{"formula": "the hcp Ru(0001) / D022 Al3Ti(112) junction", "case": "listed from the bottom up, matched at 13:3 surface cells, strained by up to 2%, each crystal's close-packed rows turned from the last one's by 21°", "xc": "PBEsol + Landauer transport", "remark": "the same calculation in r2SCAN missed its lab check on sharp joins of pure metals; an idealized interface", "RA [fΩ m²]": 1.62, "average electron reflection coefficient, incident from the bottom Ru [%]": 79.5, "⟨R⟩ from the top Al₃Ti side [%]": 32.5, "Landauer conductance per unit area [×10¹⁵ S/m²]": 0.3457}
{"formula": "SiFI₃(ads) → SiFI₂(ads) + I(ads) on Si-terminated NiSi₂(111)", "xc": "rev-vdW-DF2", "remark": "not checked against measurements", "ΔE_r (each adsorbed species calculated separately) [eV]": -1.15}
{"formula": "the gas-phase dissociative ionization e⁻ + BMe(NEt2) → B(NEt2)⁺ + CH3 + 2 e⁻", "xc": "CCSD(T)//ωB97X-D3(BJ)", "remark": "not checked against measurements", "thermodynamic threshold (T = 0 K) [eV]": 10.86}
{"formula": "non-crystalline Al₂O₃ with 7.2 surface OH groups per square nanometer", "case": "reaction O-H* + Mo(NMe2)4 → O-Mo(NMe2)3* + HNMe2 (Mo(NMe2)4 = tetrakis(dimethylamido)molybdenum) at a full inhibitor layer of acetylacetone (enol) (bound by Hacac + OH* → C5H7O2* + H2O; 3.6 per nm²), 1.11 nm² cell", "xc": "rev-vdW-DF2//r²SCAN+rVV10", "remark": "not checked against measurements; a surface atom is drawn up, over an unknown barrier; one patch of a glass that a learned potential made; the slab has a lower form", "E(adsorbed products) − E(separated reactants) [eV]": 1.64, "overall reaction energy, separated reactants to separated products [eV]": 0.37}
{"formula": "aqueous cleavage of the Si-O bond of Si(CH3)3-OSiH3 (a cluster model of a low-k organosilicate) by water (helped by acetic acid)", "case": "3 further explicit waters, etchant at 1 mol/L, direct path with no adduct", "xc": "r²SCAN-D4/SMD//B3LYP-D4", "remark": "this method missed its lab check", "Gibbs free energy of activation ΔG‡ at 25 °C for the greatest climb from the reactants or any previously reached minimum [kJ/mol]": 103.1, "base-10 logarithm of the per-bond Eyring rate in s⁻¹ at 25 °C and an etchant concentration of 1 mol L⁻¹": -5.3}
{"formula": "amorphous In-Zn-O with In:Zn = 5:1", "case": "In atom (bonded to 6 O; 3.76 Å from the defect) at an O vacancy holding one H (charge +1; as H on metal; the missing O was bonded to 1 In and 2 Zn; nearest metals In at 1.8 Å, Zn at 2.1 Å, Zn at 2.7 Å, In at 3.6 Å and In at 3.6 Å)", "xc": "HSE06 on r²SCAN geometries", "remark": "such values missed their lab check, which had only other elements; a learned potential made the glass", "¹¹⁵In quadrupolar coupling constant C_Q [MHz]": -308}
{"formula": "interstitial O at the asymmetric 52.2° grain boundary (3 -4 0)/(2 -11 10) (Σ75) in bcc Mo", "case": "site ranked 88 of 142 from the most stable by a learned potential, 0.67 solute atoms per nm²", "xc": "r²SCAN", "shortest O–Mo interatomic distance [angstrom]": 1.96, "net atomic charge of the O solute from Bader analysis [e]": -1.25, "Voronoi polyhedron volume of the O impurity [Å³]": 10.7}
{"formula": "single gas-phase pair of neutral Mn and Hf atoms", "case": "lowest electronic state found, spin-unrestricted", "xc": "scalar-relativistic r²SCAN", "⟨S²⟩ value at R = 0.3 Å": 3.76, "⟨S²⟩ value at R = 0.35 Å": 3.76, "⟨S²⟩ value at R = 0.4 Å": 3.76, "⟨S²⟩ value at R = 0.45 Å": 0.77, "⟨S²⟩ value at R = 0.5 Å": 0.75, "⟨S²⟩ value at R = 0.6 Å": 0.75}
{"formula": "3C-SiC", "sg": "F-43m", "case": "Nb on C's site, charge +3, Nb relaxed off the site, like an interstitial beside a vacancy, no free-carrier scattering, 1e20 defects/cm³", "xc": "r²SCAN + T-matrix and Boltzmann transport", "remark": "this method missed its lab check on dopants that give free carriers; the defect's scattering is probably a little low; may not be converged in the phonon mesh", "phonon thermal conductivity at 300 K with mean free paths limited to 20 nm by boundary scattering [W/mK]": 23.4, "phonon thermal conductivity at 300 K with mean free paths limited to 100 nm by boundary scattering [W/mK]": 41.4, "phonon thermal conductivity at 300 K with mean free paths limited to 1000 nm by boundary scattering [W/mK]": 62.5}
{"formula": "low-density a-InGaZnO₄ model with ρ = 4.75 g·cm⁻³", "case": "O atom (bonded to 2 Ga and 1 Zn; 2.74 Å from the defect) at an O vacancy (charge 0; the missing O was bonded to 2 Ga and 1 Zn; nearest metals Zn at 1.3 Å, Ga at 1.6 Å, Ga at 1.7 Å, Ga at 3.5 Å and In at 3.8 Å)", "xc": "r²SCAN", "remark": "not checked against measurements; a learned potential made the glass; with the core hole its sign may differ", "initial-state chemical shift of the O 1s binding energy from its mean in the defect-free film [eV]": 0.19, "defect-induced initial-state shift in the O 1s binding energy of the same atom [eV]": 0.06}
{"formula": "a 3-layer stack of MoS2 in AbA BcB AbA stacking", "case": "sites lettered from the bottom, anions in capitals, doped by two symmetric gates, carriers at 300 K, atoms held fixed, steps are vacuum above minus below, each extrapolated to the plane midway between the outermost atoms", "xc": "rev-vdW-DF2", "remark": "the same calculation in r2SCAN+rVV10 missed its lab check", "potential step at an n-type carrier density of 3×10¹³ cm⁻² [mV]": 0.0}
{"formula": "atomic I adsorbed on Si-terminated C49-TiSi2(021) (axes a < c < b)", "xc": "detailed balance with unit sticking on RPBE//rev-vdW-DF2", "remark": "the same calculation in rev-vdW-DF2 missed its lab check on binding energies", "log10(k_des/s⁻¹) at 200 °C": -9.0, "log10(k_des/s⁻¹) at 300 °C": -5.0, "log10(k_des/s⁻¹) at 400 °C": -2.1}
{"formula": "amorphous MoO₃ slab with a surface OH density of 4.1 per nm², modeling the native oxide on molybdenum", "case": "reaction O-H* + HfCp(OMe)3 → O-Hf(OMe)3* + CpH (HfCp(OMe)3 = (cyclopentadienyl)trimethoxohafnium), 1.46 nm² cell", "xc": "optB88-vdW//r²SCAN+rVV10", "remark": "r2SCAN+rVV10 missed its lab check on barriers; includes a rearrangement of the surface; one patch of a glass that a learned potential made", "E_a from the adsorbed state [eV]": 0.96}
{"formula": "Cs₅Cd₂Tl₁₁", "sg": "Amm2", "case": "r2SCAN structure, axes a < c < b", "xc": "PBEsol", "ρ₀λ product along a (constant mean free path approximation) [×10⁻¹⁶ Ω m²]": 24.4, "b-axis ρ₀λ figure of merit in the constant-mean-free-path approximation [×10⁻¹⁶ Ω m²]": 189, "ρ₀λ product along c (constant mean free path approximation) [×10⁻¹⁶ Ω m²]": 324, "ρλ product (constant mean free path, from the direction-averaged conductivity) [×10⁻¹⁶ Ω m²]": 60.8}
{"formula": "dissociative (e,2e) reaction of gas-phase AlBrI₂ leading to neutral AlI₂ and the Br⁺ ion", "xc": "ωB97M-V//ωB97X-D3(BJ)", "remark": "not checked against measurements", "thermodynamic threshold (T = 0 K) [eV]": 15.81}
{"formula": "CO(ads) on W(110)", "case": "1.14 nm² cell", "xc": "rev-vdW-DF2", "remark": "a forced packing, past saturation", "mean energy of adsorption per adsorbed species at 17.6 nm⁻² (more negative = stronger binding, zero = unbound) [eV]": -1.09}